r2SCAN run on LaPdGeP [No. 129], (100) surface plane, film thickness 12.5 Å finished: density of states within about 0.2 eV of the Fermi level = 0.470 states/eV per atom
PBEsol run on MnFe4 [Fmmm], (010) surface, 5.9 Å film (remark: doubtful) finished: work function = 5.02 eV